First-principles data

[DFT (LDA)] MoSi4C5 (R3m, no. 160), neutral C on the Si site (C_Si) (site 4 of 4), vs. pure elements, 40 atoms/cell (remark: doubtful: it includes the strain energy of another functional's geometry): defect formation enthalpy ΔH_f = 3.85 eV
[DFT-PBEsol] NaFe4Sb12 (Im-3), neutral Sb vacancy, 34-atom cell, from the pure elements: defect formation enthalpy ΔH_f = 2.43 eV